Calculated properties

RPBE on rescaled r2SCAN geometries gives the substitutional-interstitial Si-N pair (Si on the Ru site) in hexagonal ruthenium [P6_3/mmc] (supercell size: 96 sites) (remark: not checked against measurements; the interaction reaches far, so further shells and periodic images may matter; only an order of magnitude, with no vibrational entropy) a log₁₀ K_pair at 100 °C (dilute-limit equilibrium ratio of pair concentration to the product of isolated-solute concentrations, all per host atom) of 6.9 and a log₁₀ K_pair at 400 °C (dilute-limit equilibrium ratio of pair concentration to the product of isolated-solute concentrations, all per host atom) of 4.2.